First-principles data

| crystal | case | theory | remark | result |
|---|---|---|---|---|
| non-polar orthorhombic (Pbcn) ZrO2 with Se on 3.12% of the anion sites | stress-free, Zr32O62Se2 cell | r2SCAN+rVV10 | - | average effective coordination number of Zr 5.6; average length of bonds to Zr 2.105 Å; average effective coordination number of O 2.9; average length of bonds to O 2.103 Å; average effective coordination number of Se 3.9; average length of bonds to Se 2.612 Å |
| the aqueous cleavage of the Ta-O bond of TaO(OH)2-OTaO(OH)2 (a cluster model of Ta2O5) by HF | 1 further explicit water, etchant at 1 mol/L, a path on which the metal first binds the new group | LC-ωPBE-D3(BJ)/SMD//B3LYP-D4 | this method missed its lab check; the change with temperature is unreliable; the metal has fewer neighbors than in many solids, so may react far more easily than its film; the metal may hold too few waters; ωB97M-V's barriers on metals are below measured ones; forms with a further bridge, which can be much lower, were left out | log10 of the Eyring rate constant per bond (s⁻¹) at 80 °C and 1 M etchant 4.1 |